Calculated properties

DSH predicts that ZnGa2SnO6 (space group R3) (+1% uniaxial strain along [11-20]) has a calculated minimum direct energy gap of 4.790 eV.

DSH predicts that MgSc2SiN4 (space group I-42m) (on the lattice of MgGa2SiN4) has a calculated minimum direct energy gap of 4.761 eV.

DFT (LDA) gives W2S2SeTe (space group P3m1) (-3% biaxial strain in the (0001) plane, other dimensions held) a calculated minimum direct energy gap of 1.282 eV.

r2SCAN+D3(BJ)+SOC gives C6H12O2 (space group P-1) a calculated minimum direct energy gap of 5.840 eV.

DFT-HSE06 gives NaLi5O6 (space group R32) a calculated minimum direct energy gap of 4.403 eV.

rSCAN predicts that HfTeF2 (space group Pmmn) has a calculated minimum direct energy gap of 0.677 eV.

evGW@r2SCAN gives Mg2AgAlTe4 (space group I-42m) (-1.5% biaxial strain in the (100) plane, other dimensions held) a calculated minimum direct energy gap of 3.403 eV.

SCAN gives CaZnCdTeO6 (space group R3) a calculated minimum direct energy gap of 2.450 eV.